We ran r2SCAN+rVV10 on rev-vdW-DF2 geometries on an ordered monolayer of the phosphonic acid C12H27O3P (R-PO(OH)2 → RPO3H* + ½ H2, R = dodecyl) on (111) face of bare iridium (3.93 molecules per nm², 1 per cell) (remark: this kind of calculation missed its lab check; such changes were mostly too negative) and found that its WF shift vs. uncoated substrate is -2.05 eV. We ran ωB97M-V//ωB97X-D3(BJ) on the gas-phase dissociation W(NO)⁺ → W⁺ + NO (remark: not checked against measurements; a ground state's spin is unsure) and found that its energy of dissociation at 0 K is 2.36 eV. When Pt2In3 [P-3m1, no. 164] (r2SCAN structure) is calculated with r²SCAN, the vF (Fermi-surface average) is 11.0 ×10⁵ m/s. When the gas-phase reaction Ru(MeCp)(dmpd) + H2 → Ru(dmpd)H + MeCpH (dmpd: 2,4-dimethylpentadienyl) is calculated with transition-state theory on PBE0-D3(BJ) (remark: not checked against measurements; the saddle lies below the separated products; oxidative addition wasn't searched), the log10 of the effective first-order rate constant in s⁻¹ for 100 Pa of coreactant at 200 °C is -20.9, the log10 of the effective first-order rate constant in s⁻¹ for 100 Pa of coreactant at 300 °C is -15.4 and the log10 of the effective first-order rate constant in s⁻¹ for 100 Pa of coreactant at 400 °C is -11.6. We ran ωB97M-V//r2SCAN+rVV10 on the reaction Ru(tmm)(CO)3 → Ru(tmm)(CO)2* + CO (Ru(tmm)(CO)3 = tricarbonyl(trimethylenemethane)ruthenium) at a full inhibitor layer of (tert-butyl)(dimethylamino)dimethylsilane (bound by SiMe2(tBu)(NMe2) + H* → SiC6H15* + C2H7N; 2.1 per nm²) on amorphous SiO2 film surface with an areal OH density of 4.1/nm² (1.45 nm² cell) (remark: not checked against measurements; from a constrained structure, not a true saddle; one patch of a glass that a learned potential made; the slab has a lower form) and found that its transition-state energy relative to the separated reactants is 1.18 eV, its activation barrier relative to the adsorbed state is 1.92 eV and its shift of the transition-state energy by the inhibitor, inhibited less uninhibited surface, each at its best site is 0.35 eV. We ran RPBE//r2SCAN+rVV10 on the reaction MoCp2H2 → C10H11Mo* + H* (by C-H scission; MoCp2H2 = bis(cyclopentadienyl)dihydridomolybdenum) on bare molybdenum(110) (1.12 nm² cell) (remark: r2SCAN+rVV10 missed its lab check on barriers) and found that its transition-state energy relative to the separated reactants is -0.66 eV. When surface decomposition of Ru(C2H4)* to Ru* + C2H4* over Ru(10-11) is calculated with rev-vdW-DF2 (remark: this method puts whole depositions too far uphill), the reaction energy at infinite separation of the adsorbed species is -0.10 eV. When the reaction Hf(NMe2)4 → Hf(NMe2)3* + NMe2* (Hf(NMe2)4 = tetrakis(dimethylamido)hafnium) on hydroxylated monoclinic ZrO2(-111), with 4.5 bridging OH per nm² (1.33 nm² cell, gas at 10 Pa) is calculated with transition-state theory on ωB97M-V//r2SCAN+rVV10 (remark: r2SCAN+rVV10 missed its lab check on sticking probabilities; includes a rearrangement of the surface; the product can fall back, so it assumes a further step that takes 1 s; with estimated vibrations), the log10 of the net turnover frequency in s⁻¹ at 150 °C, neglecting competing reactions is -5.8, the log10 of the net turnover frequency in s⁻¹ at 250 °C, neglecting competing reactions is -4.7, the log10 of the net turnover frequency in s⁻¹ at 350 °C, neglecting competing reactions is -3.9 and the log10 of the net turnover frequency in s⁻¹ at 450 °C, neglecting competing reactions is -3.5.